Computed values

When InGaP₂ in Amm2 is calculated with PBE0+D3(BJ), the calculated bandgap energy is 2.49 eV. In experiments on InGaP2 (phase not stated), the band gap is 1.83 eV (p-type layer in tandem cell). When Ta₂CSe(010) surface in Imm2 (4.8 Å thick film) is calculated with PET-OMat-S (machine-learned potential), the E_surf is 1.81 J/m².